First-principles data

RbNaGe2O5 (001) surface in Pna2_1, no. 33 / DFT (r2SCAN) / surface energy σ: 0.47 J/m^2
V-Ni-Zn compound V3Ni10Zn in C2/m, no. 12, (111)-oriented surface, no spin / DFT (r2SCAN) / surface energy σ: 2.44 J/m^2
Hf-Cu compound HfCu3 in P6_3/mmc, no. 194, (10-10)-oriented surface / DFT (r2SCAN) / surface energy σ: 1.58 J/m^2
Mn2C (manganese carbide) in P-31m, no. 162, (11-21)-oriented surface / DFT (r2SCAN) / surface energy σ: 1.80 J/m^2
Li2Hf3N4 in Immm, (001) surface / DFT (r2SCAN) / surface energy σ: 0.99 J/m^2
Ca-Pt-Sn compound CaPtSn2 in Immm, no. 71, (103)-oriented surface / DFT (r2SCAN) / surface energy σ: 0.69 J/m^2
AlV3O6 in R-3, (11-23) surface / DFT (r2SCAN) (remark: may be polar) / surface energy σ: 1.43 J/m^2
Ho-Pt compound Ho2Pt in Pnma, no. 62, (010)-oriented surface / DFT (r2SCAN) / surface energy σ: 1.17 J/m^2
PrAlO3 in Imma, (100) surface / DFT (r2SCAN) / surface energy σ: 1.77 J/m^2
Ti3TaOs5Ge (titanium tantalum osmium germanide) in P2_1/m, no. 11, (10-2)-oriented surface / DFT (r2SCAN) / surface energy σ: 2.85 J/m^2
Er-Pd-Cu compound Er3PdCu in R3, no. 146, (10-10)-oriented surface / DFT (r2SCAN) / surface energy σ: 1.16 J/m^2
LuPd in Cmcm, (010) surface / r²SCAN+rVV10 / surface energy σ: 1.35 J/m^2
Ba7I2F12 (001) surface in I4/mmm, no. 139 / DFT (r2SCAN) / surface energy σ: 0.04 J/m^2
Cs2PdGeO4 (112) surface in P4_2/m, no. 84 / DFT (r2SCAN) / surface energy σ: 0.36 J/m^2
OsSi2P4 (100) surface in Cc, no. 9 / DFT (r2SCAN) (remark: may be polar) / surface energy σ: 1.56 J/m^2
ZnBeTe2 (zinc beryllium telluride) in Pna2_1, no. 33, (320)-oriented surface / r²SCAN+rVV10 / surface energy σ: 0.46 J/m^2
AgCuAl2Te4 (silver copper aluminum telluride) in I-4, no. 82, (100)-oriented surface / DFT (r2SCAN) / surface energy σ: 0.60 J/m^2
Ac3O4 (actinium oxide) in P-31m, no. 162, (11-21)-oriented surface / DFT (r2SCAN) / surface energy σ: 0.82 J/m^2
ordered Ti3In0.5Ga0.5 (30-31) surface in P-6m2, no. 187 / DFT-PBEsol / surface energy σ: 2.00 J/m^2
OsSbSe (001) surface in P2_1/c, no. 14 / r²SCAN+rVV10 / surface energy σ: 1.50 J/m^2
Y2AgAlO5 (yttrium silver aluminum oxide) in P-6m2, no. 187, (0001)-oriented surface / DFT (r2SCAN) / surface energy σ: 1.10 J/m^2
SrO (strontium oxide) in Pm-3m, no. 221, (221)-oriented surface / DFT (r2SCAN) / surface energy σ: 0.47 J/m^2
Hf2ZrTa2FeOs6Ir3Al5 (322) surface in P1, no. 1, no spin / DFT (r2SCAN) (remark: may be polar) / surface energy σ: 2.80 J/m^2
jadeite (NaAlSi2O6) in C2/c, no. 15, (110)-oriented surface / DFT (r2SCAN) / surface energy σ: 0.92 J/m^2
wurtzite ZnO (21-30) surface / DFT (r2SCAN) / surface energy σ: 1.17 J/m^2
Ti8CN7 (100) surface in Fm-3m, no. 225 / DFT (r2SCAN) / surface energy σ: 1.50 J/m^2
Cu-Al compound Cu3Al in I4/mmm, no. 139, (111)-oriented surface / DFT (r2SCAN) / surface energy σ: 1.69 J/m^2
CaMg2N2 (calcium magnesium nitride) in P-3m1, no. 164, (0001)-oriented surface / r²SCAN+rVV10 / surface energy σ: 1.08 J/m^2
C54 TiGe2 (100) surface in Fddd, no. 70 / r²SCAN+rVV10 / surface energy σ: 1.57 J/m^2
Rh2SnAs (rhodium tin arsenide) in P2_1/m, no. 11, (011)-oriented surface / r²SCAN+rVV10 / surface energy σ: 1.52 J/m^2
BiPaO4 in I41/amd, (213) surface / DFT (r2SCAN) / surface energy σ: 0.73 J/m^2
Pt2B in R3m, (0001) surface / DFT (r2SCAN) / surface energy σ: 1.68 J/m^2